Calculated properties

- short-circuited TaN(111)/GaN(0001)/TaN(111) capacitor with a wurtzite film and Ta-terminated electrodes, 8 cation planes thick, rock-salt TaN strained to fit the film, single domain, planes counted from the interface that the polarization points away from: r2SCAN+rVV10 (remark: not checked against measurements; an interface reacted) plane-resolved DOS at E = E_F in cation plane no. 1 0.030 per eV per cation, plane-resolved DOS at E = E_F in cation plane no. 2 0.0027 per eV per cation, plane-resolved DOS at E = E_F in cation plane no. 3 0.00061 per eV per cation, plane-resolved DOS at E = E_F in cation plane no. 4 0.00029 per eV per cation, plane-resolved DOS at E = E_F in cation plane no. 5 0.00096 per eV per cation, plane-resolved DOS at E = E_F in cation plane no. 6 0.0047 per eV per cation
- short-circuited TiN(111)/Pca2_1-Hf0.5Zr0.5O2(001)/TiN(111) heterostructure with each electrode terminated by its Ti plane, 8 cation planes thick, ordered alloy, rock-salt TiN strained to fit the film, abrupt single-domain model, polarization counted from cubic fluorite, with 1/2 O added for each outermost cation at its top interface, polarized toward the top interface, planes counted from the interface that the polarization points away from: r2SCAN+rVV10 (remark: not checked against measurements) plane-resolved DOS at E = E_F in cation plane no. 1 0.24 per eV per cation, plane-resolved DOS at E = E_F in cation plane no. 2 0.013 per eV per cation, plane-resolved DOS at E = E_F in cation plane no. 3 0.0019 per eV per cation, plane-resolved DOS at E = E_F in cation plane no. 4 0.00027 per eV per cation, plane-resolved DOS at E = E_F in cation plane no. 5 0.00048 per eV per cation, plane-resolved DOS at E = E_F in cation plane no. 6 0.0060 per eV per cation
- shorted FeCAP made of (111)-oriented Pca21 Hf0.5Zr0.5O2 and Ru(0001) electrodes, 6 cation planes thick, ordered alloy, hcp Ru strained to fit the film, abrupt single-domain model, polarization counted from cubic fluorite, with 1/2 O added and 1/2 H added for each outermost cation at its top interface, polarized toward the top interface, planes counted from the interface that the polarization points away from: r2SCAN+rVV10 (remark: not checked against measurements; the film became distorted at an interface) plane-resolved DOS at E = E_F in cation plane no. 1 0.080 per eV per cation, plane-resolved DOS at E = E_F in cation plane no. 2 0.0046 per eV per cation, plane-resolved DOS at E = E_F in cation plane no. 3 0.00020 per eV per cation, plane-resolved DOS at E = E_F in cation plane no. 4 7.7e-05 per eV per cation, plane-resolved DOS at E = E_F in cation plane no. 5 0.0014 per eV per cation, plane-resolved DOS at E = E_F in cation plane no. 6 0.022 per eV per cation
- short-circuited TiN(111)/Al0.67Sc0.33N(0001)/TiN(111) capacitor with a wurtzite film and Ti-terminated electrodes, 8 cation planes thick, ordered alloy with zigzag chains of the rarer cation, at +2% biaxial strain, rock-salt TiN strained to fit the film, abrupt single-domain model, planes counted from the interface that the polarization points away from: r2SCAN+rVV10 (remark: not checked against measurements) plane-resolved DOS at E = E_F in cation plane no. 1 0.057 per eV per cation, plane-resolved DOS at E = E_F in cation plane no. 2 0.0088 per eV per cation, plane-resolved DOS at E = E_F in cation plane no. 3 0.00083 per eV per cation, plane-resolved DOS at E = E_F in cation plane no. 4 0.00014 per eV per cation, plane-resolved DOS at E = E_F in cation plane no. 5 0.00030 per eV per cation, plane-resolved DOS at E = E_F in cation plane no. 6 0.0012 per eV per cation
- shorted capacitor of monoclinic (P21/c) ZrO2 (001) between Ti-ended TiN(111) electrodes, 8 cation planes thick, clamped to the polar phase's lattice, twofold axis a along the polar phase's long axis, rock-salt TiN strained to fit the film, abrupt single-domain model, planes counted from an interface, mean of both sides: r2SCAN+rVV10 (remark: not checked against measurements) plane-resolved DOS at E = E_F in cation plane no. 1 0.23 per eV per cation, plane-resolved DOS at E = E_F in cation plane no. 2 0.023 per eV per cation, plane-resolved DOS at E = E_F in cation plane no. 3 0.0020 per eV per cation, plane-resolved DOS at E = E_F in cation plane no. 4 0.00015 per eV per cation
- shorted FeCAP made of (001)-oriented Pca21 Hf0.5Zr0.5O2 and W(110) electrodes, 8 cation planes thick, ordered alloy, bcc W strained to fit the film, abrupt single-domain model, polarization counted from cubic fluorite, with 1/2 N added for each outermost cation at its top interface, polarized toward the top interface, planes counted from the interface that the polarization points away from: r2SCAN+rVV10 (remark: not checked against measurements) plane-resolved DOS at E = E_F in cation plane no. 1 0.10 per eV per cation, plane-resolved DOS at E = E_F in cation plane no. 2 0.0057 per eV per cation, plane-resolved DOS at E = E_F in cation plane no. 3 0.00029 per eV per cation, plane-resolved DOS at E = E_F in cation plane no. 4 2.3e-05 per eV per cation, plane-resolved DOS at E = E_F in cation plane no. 5 2.9e-05 per eV per cation, plane-resolved DOS at E = E_F in cation plane no. 6 0.00038 per eV per cation
- slab of Pca2_1 Hf0.5Zr0.5O2(111) in contact on both sides with the (111) surface of short-circuited rhodium electrodes, 6 cation planes thick, ordered alloy, fcc Rh strained to fit the film, abrupt single-domain model, polarization counted from cubic fluorite, polarized from bottom to top, with one O vacancy just above cation plane 1 from the bottom (by its place in the cubic fluorite), on a site that is fourfold in the bulk, one per 45 Å², neutral cell, planes counted from the interface that the polarization points away from: r2SCAN+rVV10 (remark: not checked against measurements) plane-resolved DOS at E = E_F in cation plane no. 1 0.061 per eV per cation, plane-resolved DOS at E = E_F in cation plane no. 2 0.0034 per eV per cation, plane-resolved DOS at E = E_F in cation plane no. 3 0.00019 per eV per cation, plane-resolved DOS at E = E_F in cation plane no. 4 0.00022 per eV per cation, plane-resolved DOS at E = E_F in cation plane no. 5 0.0041 per eV per cation, plane-resolved DOS at E = E_F in cation plane no. 6 0.078 per eV per cation
- a shorted capacitor of wurtzite Al0.75Sc0.25N (0001) between Ta-ended TaC(111) electrodes, 8 cation planes thick, ordered alloy with zigzag chains of the rarer cation, rock-salt TaC strained to fit the film, abrupt single-domain model, planes counted from the interface that the polarization points away from: r2SCAN+rVV10 (remark: not checked against measurements) plane-resolved DOS at E = E_F in cation plane no. 1 0.069 per eV per cation, plane-resolved DOS at E = E_F in cation plane no. 2 0.0050 per eV per cation, plane-resolved DOS at E = E_F in cation plane no. 3 0.00073 per eV per cation, plane-resolved DOS at E = E_F in cation plane no. 4 9.3e-05 per eV per cation, plane-resolved DOS at E = E_F in cation plane no. 5 0.00012 per eV per cation, plane-resolved DOS at E = E_F in cation plane no. 6 0.00077 per eV per cation